Calculated properties

DFT (LDA) predicts that GeSb$_2$Se$_2$Te$_2$ (R3m) has a theoretical minimum direct band gap of 0.329 eV.

DFT-HSE06 predicts that a two-dimensional structure of BiSb$_3$SeTe$_5$ (Cm) (1 layer) has a theoretical minimum direct band gap of 1.346 eV.

DFT (LDA) predicts that ordered In$_{0.75}$Ga$_{0.25}$Se (Cm) (remark: doubtful: the gap is so narrow that the bands may be crossed or inverted) has a theoretical minimum direct band gap of 0.137 eV.

HSE06@PBE predicts that a two-dimensional structure of Janus SnSSe (P3m1) (4 layers) has a theoretical minimum direct band gap of 1.489 eV.

DFT-PBE predicts that a two-dimensional structure of Sb$_2$Se$_2$Te (R3m) (1 layer) has a theoretical minimum direct band gap of 0.990 eV.

DFT-PBEsol gives the (11$\bar{2}$0) surface of ordered CdSe$_{0.5}$Te$_{0.5}$ (P3m1) (4.4 Å film) a theoretical minimum direct band gap of 2.197 eV.

GLLB-SC predicts that ordered Ge$_{0.5}$Sn$_{0.5}$O$_2$ (Cmmm) has a theoretical minimum direct band gap of 2.883 eV.

HSE06+D3(BJ) predicts that the (110) surface of zinc-blende InAs (13.1 Å film) has a theoretical minimum direct band gap of 1.078 eV. Experiment gives bulk InAs (zincblende, F-43m) a band gap of 0.36 eV (298 K).

HSE06@PBE gives a two-dimensional structure of MgSn$_5$O$_6$ (Pmm2) (2 layers) a theoretical minimum direct band gap of 2.212 eV.

HSE06@PBE predicts that the (11$\bar{2}$0) surface of ordered Cd$_{0.5}$Mg$_{0.5}$S$_{0.5}$Te$_{0.5}$ (P3m1) (4.3 Å film) has a theoretical minimum direct band gap of 3.595 eV.

DFT (LDA) gives GeSb$_2$Se$_4$ (R3m) a theoretical minimum direct band gap of 0.342 eV.

DFT-HSE06 gives the (110) surface of zinc-blende HgSe (F-43m) (4.4 Å film) a theoretical minimum direct band gap of 1.890 eV. As measured, bulk HgSe (F-43m) has a band gap of 0.0 eV (zero-gap material).